Crystal	Theory	Remark	Thermochemical reaction threshold ΔE(0 K) [eV]
the gas-phase dissociative electron attachment e⁻ + Hf(iPr)(OMe)3 → Hf(OMe)3 + iPr⁻	ωB97M-V//ωB97X-D3(BJ)	not checked against measurements	3.29
gas-phase dissociative ionization e⁻ + SnMe2(NMe2) → SnMe(NMe2) + CH3⁺ + 2 e⁻	ωB97M-V//ωB97X-D3(BJ)	not checked against measurements	10.97
reaction Nb(NH2)4(g) + e⁻ → Nb(NH2)3⁺(g) + NH2(g) + 2e⁻	ωB97M-V//ωB97X-D3(BJ)	not checked against measurements	9.76
O-loss channel forming IrF3⁻ in DEA to gaseous IrOF3	ωB97M-V//ωB97X-D3(BJ)	not checked against measurements; unsure, as CCSD(T) disagrees; a ground state's spin is unsure	0.75
the gas-phase dissociative electron attachment e⁻ + ZnMe2 → ZnMe⁻ + CH3	B2GP-PLYP-D3(BJ)//ωB97X-D3(BJ)	not checked against measurements	2.31
gas-phase ion-pair formation e⁻ + Nb(NtBu)H → Nb(NtBu)⁺ + H⁻ + e⁻	ωB97M-V//ωB97X-D3(BJ)	not checked against measurements	8.39
gas-phase reaction e + SiH3Br → SiH2Br + H⁺ + 2e	ωB97M-V//ωB97X-D3(BJ)	not checked against measurements	17.33
dissociative electron attachment to gas-phase TiH2Cl2 yielding Cl⁻ and TiH2Cl	r²SCAN-D4//ωB97X-D3(BJ)	not checked against measurements	1.05
gas-phase electron-impact dissociative ionization e + CoCl2(NH3) → CoCl(NH3)⁺ + Cl + 2e	B2GP-PLYP-D3(BJ)//ωB97X-D3(BJ)	not checked against measurements	10.95
the gas-phase dissociative electron attachment e⁻ + Mo(NtBu)2(NH2)2 → Mo(NtBu)(NH2)2⁻ + NtBu	ωB97M-V//ωB97X-D3(BJ)	not checked against measurements	3.93
formation of the CO⁺/Mn(OH)(CO)2⁻ ion pair in electron collisions with free Mn(OH)(CO)3 molecules	PBE0-D3(BJ)//ωB97X-D3(BJ)	not checked against measurements; the double hybrid and the other functionals disagree; a ground state's spin is unsure	13.71
gas-phase reaction e + PtCl2(CO)2 → PtCl(CO)2 + Cl⁺ + 2e	PBE0-D3(BJ)//ωB97X-D3(BJ)	not checked against measurements	16.30